r2SCAN predicts that Y2Ir2Ge in Immm has a magnetic moment of 0.0 μB/atom.

r2SCAN predicts that Al<sub>5</sub>Mn<sub>4</sub> in C2/m has a magnetic moment of 0.0 μB/atom.

r2SCAN predicts that AgEuF<sub>4</sub> in I4<sub>1</sub>/amd (remark: the magnetic order is undecided) has a magnetic moment of 1.0 μB/atom.

r2SCAN gives Dy3Ir7B2 in R-3m an enthalpy of formation of -0.8 eV atom⁻¹.

r2SCAN predicts that the (001) surface of CdMn2O4 in I41/amd has an ionization potential (IP) of 4.8 eV.

r2SCAN predicts that the (061) surface of Al<sub>2</sub>CoFe<sub>2</sub>B<sub>2</sub> in Cmmm has a specific surface energy of 2.1 J/m^2.

AFQMC on the volume (with the RPA's size correction) gives CaNaBN<sub>2</sub> in I-4m2 an auxiliary-field QMC bulk modulus B of 58.3 GPa, an AFQMC atomic volume of 17.77 Å3/atom and a relative AFQMC correction to the equilibrium volume of 0.7 %.

AFQMC on cohesion (with the RPA's size correction) predicts that Be<sub>2</sub>MgN<sub>2</sub> in P-3m1 has a cohesive energy from auxiliary-field quantum Monte Carlo of 4.895 eV atom⁻¹ and a relative correlation contribution to the cohesive energy of 33 %.